MgSb2(010) (P21/m, No. 11), thickness t = 8.1 Å; PET-OMat-S (machine-learned potential); surface formation energy: 0.24 J m-2
KSrCO3F(11-20) (P-6m2, No. 187), thickness t = 5.2 Å; PBE (remark: doubtful: it includes the strain energy of another functional's geometry); surface formation energy: 0.42 J m-2
zinc-blende aluminum antimonide(110), thickness t = 8.8 Å; PBE; surface formation energy: 0.55 J m-2
RuCo3Al4 (P4/mmm), (110) surface, 4.1 Å film; SevenNet-0 (machine-learned potential); surface formation energy: 2.24 J m-2
VAlO3(0001) (R-3, No. 148), thickness t = 18.2 Å; PET-OMat-S (machine-learned potential); surface formation energy: 1.36 J m-2
SbVSe4(110) (Imma, No. 74), thickness t = 5.2 Å; PBE (remark: doubtful: it includes the strain energy of another functional's geometry); surface formation energy: 0.17 J m-2
CsKPtCl3Br3(11-20) (R3m, No. 160), thickness t = 3.7 Å; PBE; surface formation energy: 0.09 J m-2
TaNbP4 (Cm), (010) surface, 9.7 Å film; PW91 (remark: doubtful: it includes the strain energy of another functional's geometry); surface formation energy: 1.93 J m-2
MgCdSe2 (R3m), (11-20) surface, 6.4 Å film; MACE-MPA-0+D3(BJ) (machine-learned potential); surface formation energy: 0.56 J m-2
Nb2W3Mo2 (C2/m), (100) surface, 9.9 Å film; LDA; surface formation energy: 3.54 J m-2
PtNi3(001) (C2/c, No. 15), thickness t = 5.5 Å; LDA (remark: doubtful: it includes the strain energy of another functional's geometry); surface formation energy: 2.86 J m-2
LiZn (Pm-3m), (110) surface, 10.7 Å film; SevenNet-l3i5 (machine-learned potential); surface formation energy: 0.43 J m-2
ordered NiGe0.5Si0.5(001) (P21/m, No. 11), thickness t = 17.3 Å; PBE; surface formation energy: 1.34 J m-2
Li2Sn5(100) (P4/mbm, No. 127), thickness t = 15.3 Å; r2SCAN (remark: doubtful: it includes the strain energy of another functional's geometry); surface formation energy: 0.50 J m-2
GaAl2PAs2(11-20) (P3m1, No. 156), thickness t = 7.9 Å; rev-vdW-DF2 (remark: doubtful: it includes the strain energy of another functional's geometry); surface formation energy: 0.87 J m-2
VTaO4(010) (Cmmm, No. 65), thickness t = 6.7 Å; PBE; surface formation energy: 0.40 J m-2
chalcopyrite magnesium silicon nitride(110), thickness t = 8.1 Å; PBEsol; surface formation energy: 2.22 J m-2
In3P2As(100) (Imm2, No. 44), thickness t = 4.2 Å; PBEsol; surface formation energy: 0.53 J m-2
tetragonal lanthanum dicarbide(001), thickness t = 6.5 Å; r2SCAN; surface formation energy: 0.87 J m-2
alpha-quartz silicon dioxide(0001), thickness t = 7.3 Å; Vashishta (force field); surface formation energy: 0.35 J m-2 [measured: SiO2 (quartz, P3121): mean surface energy 0.78 J/m² (powder)]
beta-MoSi2 (P6222), (0001) surface, 11.0 Å film; PET-MAD-S 1.6 (machine-learned potential); surface formation energy: 1.88 J m-2
dicalcium nitride(11-20) (R-3m, No. 166), thickness t = 5.3 Å; WC (remark: doubtful: it includes the strain energy of another functional's geometry); surface formation energy: 0.94 J m-2
ordered Ga0.5Al0.5As(11-20) (P3m1, No. 156), thickness t = 12.0 Å; LDA (remark: doubtful: it includes the strain energy of another functional's geometry); surface formation energy: 0.81 J m-2
Cd2Zn3S5 (R3m), (11-20) surface, 7.8 Å film; PBEsol; surface formation energy: 0.40 J m-2
Zr3Cd(111) (Pm-3m, No. 221), thickness t = 10.1 Å; PBEsol; surface formation energy: 1.72 J m-2
hexagonal lithium iodate(10-10), thickness t = 18.7 Å; WC (remark: doubtful: it includes the strain energy of another functional's geometry); surface formation energy: 0.61 J m-2
zirconium mononitride(10-10) (P63/mmc, No. 194), thickness t = 8.3 Å; PBE; surface formation energy: 2.03 J m-2
4H-elemental silver(0001), thickness t = 16.5 Å; r2SCAN; surface formation energy: 0.90 J m-2 [measured: Ag (Fm-3m): mean surface energy 1.14 J/m²]
TiCrP(10-10) (P-62m, No. 189), thickness t = 11.0 Å; PET-OMat-S (machine-learned potential); surface formation energy: 2.36 J m-2
Cd3SSe2(11-20) (P-3m1, No. 164), thickness t = 5.9 Å; PET-MAD-S 1.6 (machine-learned potential); surface formation energy: 0.75 J m-2
ordered Hf0.5Zr0.5As2(100) (Pmn21, No. 31), thickness t = 7.3 Å; MACE-MPA-0 (machine-learned potential); surface formation energy: 1.17 J m-2
Zr2InC MAX phase(10-10) (P63/mmc, No. 194), thickness t = 14.4 Å; PBEsol; surface formation energy: 2.39 J m-2